DFT (PBEsol) predicts that silver replacing calcium (Ag$_{\mathrm{Ca}}$) in K2NiF4-type Ca$_{2}$SiO$_{4}$ (space group I4/mmm, tetragonal) (1 in every 10 substituted) has a substitution energy of 7.5 eV.
HISS gives the (101) facet of Ti$_{2}$Ge (space group I4/mcm, tetragonal) (film thickness 7.8 Å) a calculated band gap of 0.0 eV.
vdW-DF3-opt1 predicts that a neutral platinum vacancy (V$_{\mathrm{Pt}}$) (site 1 of 4) in Pt$_{9}$Cu$_{2}$In (space group P4/mmm, tetragonal) (24-atom supercell, referenced to the pure elements) (remark: doubtful: it includes the strain energy of another functional's geometry) has a formation energy of 1.0 eV.
SOGGA predicts that a neutral arsenic antisite on the nickel site (As$_{\mathrm{Ni}}$) in SrNi$_{2}$As$_{2}$O$_{8}$ (space group R$\bar{3}$, rhombohedral) (52-atom supercell) has a net spin moment of the cell of 13 μB and a largest spin moment on one atom of 1.529 μB.